Calculations on chlorine on the tellurium site (site 1 of 7) in Mo4STe7 in P3m1 (14.3% Cl) with r2SCAN+rVV10 yield a theoretical gap between filled and empty levels of 0.000 eV.
Calculations on zirconium on the scandium site in ScCu2N2Cl in P-6m2 (1 in 4) with r²SCAN yield a lattice constant a of 3.206 Å, a lattice constant c of 8.755 Å, a mean distance from the doped site to its 6 nearest neighbours of 2.241 Å and a change in volume per atom of 1.002 %.
Calculations on a freestanding sheet of WMoO6 in Pmn21 (2 layers) with HSE06@PBE yield an electron affinity of 7.15 eV.
Calculations on a neutral interstitial copper atom in SiGe in Pmma (32-atom cell) with PBEsol yield a largest shift of a host atom of 0.077 Å.